Computed values

formula; case; method; remark; impurity segregation energy with respect to the substitutional position in bulk Mo (negative = attractive) [eV]
Ta at a Σ = 13 (510)[001] symmetric tilt GB in body-centred cubic Mo; substituting on the most open Mo site, one solute atom per 0.76 nm²; r2SCAN; this method missed its lab check; -0.35